First-principles data

vdW-DF3-opt2 gives Sr3In2SnGe [Imm2, no. 44] a DOS within ~0.2 eV of E_F of 0.310 states/eV per atom.

AM05 gives Mn4Pd3Ni [P4/mmm] a DOS within ~0.2 eV of E_F of 0.460 states/eV per atom, a spin polarisation near the Fermi level of -37.96 % and a largest local magnetic moment (spin contribution) of 3.889 Bohr magnetons.

HISS gives Hf3PtAl3Si2 [P-62m, no. 189] a DOS within ~0.2 eV of E_F of 0.558 states/eV per atom.

LAK predicts that HfNb2C3 [P-3m1, no. 164] has a DOS within ~0.2 eV of E_F of 0.269 states/eV per atom.